DFT results

Compound, Symmetry, Case, Method, Average volume per atom [Å3/atom]
AgSeO3, C2/m, -, vdW-DF-cx, 15.9
Ti5Si2Te2, "Cmce, #64", -, r2SCAN meta-GGA, 17.6
Cs2Sc6Ge6N3, "P-3, #147", no spin, r2SCAN meta-GGA, 22.0
CsNi14Al8P2, "P4/mmm, #123", -, r2SCAN meta-GGA, 13.4
CsMo30Sb12P24, "Pmm2, #25", -, r2SCAN+rVV10, 19.1
TaMo7N12, "Cm, #8", -, r2SCAN meta-GGA, 11.0
TiBe8Ge7P16, "P-4, #81", -, r2SCANh, 17.5
Ti2SnN, "Cmcm, #63", -, r2SCAN meta-GGA, 16.2